Simulation summary

NaMnHS (space group Cc) / r2SCAN+rVV10 / volume 16.7 A^3/atom
Cr3S2Cl2 (space group P-1) / r2SCAN+rVV10 / volume 18.9 A^3/atom
Ir3Ca3Ge5 (space group R3m) / DFT-r2SCAN / volume 20.9 A^3/atom
CaLaScO4 (space group Cmc21) / DFT-PBE / volume 14.4 A^3/atom